Simulation summary

Crystal	Symmetry	Case	measured	Functional	Remark	Result
cubic ZrO2	Fm-3m, cubic	under 2 GPa pressure	-	rigid-ion Morse (force field)	-	frequency of the lowest Γ-point optical mode (negative values denote imaginary frequencies) 444.5 cm^-1
cubic perovskite PbHfO3	-	-	-	TPSS	-	Voigt–Reuss–Hill shear modulus 91.64 GPa; aggregate Young's modulus Y (VRH) 234.1 GPa; C11 347.8 GPa; C12 88.83 GPa; C44 72.50 GPa
Ga8P3NAs4	R3m	+0.75% biaxial strain in the (0001) plane	-	HSE06	-	computed VBM–CBM gap 0.00 eV
Cs2HgS2	Pbam, orthorhombic	+2.4% equibiaxial strain in (010)	-	MACE-MPA-0 (machine-learned potential)	-	strain-induced change in total energy 2.838 meV/atom; mean in-plane stress σ_∥ (positive = tensile) 0.465 GPa
Au4In7Bi	Amm2	-	-	RPBE	without LO-TO splitting	top zone-centre optical mode 132 cm^-1
Cu2NiO3	P42/mmc, tetragonal	+2.4% uniaxial strain parallel to [110]	-	MS2	-	computed VBM–CBM gap 0.00 eV
KRbFBr	Pmmm, orthorhombic	under 2 GPa pressure	-	LDA	-	computed minimum direct band gap 4.675 eV
scheelite SrWO4	I41/a, tetragonal	-	-	rev-vdW-DF2	-	average volume per atom 14.9 Å³/atom
YPt2Ga2	I4/mmm, tetragonal	-4.5% (110) biaxial strain, out-of-plane dimension fixed	-	PBE	-	mean nearest-neighbour distance 2.527 Å; min. Y–1NN distance 3.033 Å; maximum first-shell bond length around yttrium 3.273 Å
NaZn2Ge2	I4/mmm	at 0.5 GPa	-	PBEsol	-	average volume per atom 18.5 Å³/atom
BaAl2HfO6	P4/mmm	-	-	MACE-MPA-0+D3(BJ) (machine-learned potential)	-	B_0 186 GPa
NbWS4	Cm, monoclinic	-1% equibiaxial strain in (100)	-	r2SCAN+D3(BJ)	-	average volume per atom 18.2 Å³/atom
Cd3Br4Cl2	P-1	-2.4% biaxial strain in the (100) plane	-	PBE0@PBE	-	computed minimum direct band gap 5.066 eV
TiTaN2	P-3m1, trigonal	under 15 GPa pressure	-	PBEsol	-	lattice constant a 2.859 Å; unit cell dimension c 5.490 Å; density 10.97 g/cc; mean nearest-neighbour distance 2.129 Å; mean distance between the tantalum site and the 6 closest atoms 2.183 Å
BO2N	-	2D form, in-plane uniaxial ε = -1%, ⊥ shortest lattice translation	-	rev-vdW-DF2	doubtful	conduction band minimum below the vacuum level 7.52 eV
BC2N	Pmm2, orthorhombic	-	BC2N (phase not stated): band gap 2.0 eV	HSE06@PBE	-	computed VBM–CBM gap 2.83 eV